{"compound": "B4AlSb3As2", "space_group": "Imm2", "method": "r²SCAN+rVV10", "near-Fermi-level density of states (DOS, window half-width ≈ 0.2 eV) [states/eV per atom]": 0.065}
{"compound": "Zr4N2AsSb", "space_group": "P-6m2", "method": "PBEsol", "electrical resistivity at 300 K [μΩ cm]": 34.2}
{"compound": "LaZn₃", "space_group": "P6₃/mmc, No. 194", "system": "on the lattice of LaAl3", "method": "optB88-vdW", "near-Fermi-level density of states (DOS, window half-width ≈ 0.2 eV) [states/eV per atom]": 0.895}
{"compound": "YRuPO", "space_group": "P4/nmm, No. 129", "method": "PBEsol", "formation energy per atom [eV atom⁻¹]": -2.10}
{"compound": "Pd2Ag2Al", "space_group": "I4/mmm", "system": "+1.5% shear strain between [100] and [001]", "method": "HSE06", "near-Fermi-level density of states (DOS, window half-width ≈ 0.2 eV) [states/eV per atom]": 0.215, "strain energy per atom [meV atom⁻¹]": 0.623, "shear stress τ [GPa]": 0.857}
{"compound": "Y₂AlGaO₆", "space_group": "P2₁/c, No. 14", "method": "HSE06", "V/N [Å3/atom]": 10.5}
{"compound": "Cs2NaMoF6", "space_group": "Fm-3m", "method": "HSE06", "largest atomic spin magnetic moment [Bohr magnetons]": 2.002}
{"compound": "V₂Co₃", "space_group": "I4/mmm, No. 139", "method": "LDA", "remark": "doubtful", "net magnetic moment μ [Bohr magnetons per atom]": 0.32}